Simulation summary

[DFT-PBEsol] Cu3CTe in Amm2, orthorhombic, on the lattice of Cu3CSe: DOS within ~0.2 eV of EF = 0.507 states/eV per atom
[DFT (r2SCAN)] Sc4Al3Ru in Im-3m: DOS within ~0.2 eV of EF = 0.564 states/eV per atom, Hill shear modulus = 62.00 GPa, polycrystalline Young's modulus (Hill) = 154.1 GPa, elastic constant C11 = 138.7 GPa, elastic constant C12 = 80.26 GPa, elastic constant C44 = 102.0 GPa
[RPBE] CoAgSn8 in C222, orthorhombic: DOS within ~0.2 eV of EF = 0.389 states/eV per atom
[DFT-PBEsol] Ti2CN in P4/mmm, tetragonal: DOS within ~0.2 eV of EF = 0.309 states/eV per atom, Fermi-surface average of vF = 6.075 10⁵ m/s